Computed values

r2SCAN+rVV10 gives SSe2TeZn4 [Pm, No. 6] a highest Γ-point phonon frequency of the simulation cell of 291.6 cm-1 and a mixing energy relative to Zn4Se3Te and Zn4S3Te in the Pmm2 structure of 2.568 meV atom⁻¹.
HSE gives O5SiSr3 [P-43m, No. 215] (lattice fixed to that of Ba3SiO5) a calculated bandgap of 4.11 eV.